First-principles data

β-Si3N4 (0001) facet functionalized with NH2 at 6.0/nm² and NH at 6.0/nm², surface N atom (bonded to 2 H and Si, and to Ti of the adsorbate; level with the adsorbate-free surface's top heavy atom) beside intact adsorbed TiF4, adsorption density 0.67 nm⁻² / HSE06 ΔSCF on r²SCAN+rVV10 geometries (remark: its lab check passed, but had no case like this) / core-level N 1s binding energy (from the vacuum level of the adsorbate-free surface, calibrated to one measured line): 403.32 eV / core-level N 1s binding-energy shift (relative to the substrate's own line): 2.88 eV
OH-terminated amorphous SiO2 (4.1 OH nm⁻²), N atom (in C12H31MoN4; bonded to C and Mo; accepting an H bond from O; one of 2 alike) of reacted Mo(NtBu)2(NMe2)2 (turned into C12H31MoN4 (with H from the slab, on O)), adsorption density 0.34 nm⁻² / PBEsol ΔSCF on r²SCAN+rVV10 geometries (remark: its lab check passed, but had no case like this; one small patch, and a learned potential made the glass; the surface is metastable, as it has a lower form; other products may be lower) / core-level N 1s binding energy (from the vacuum level of the adsorbate-free surface, calibrated to one measured line): 402.47 eV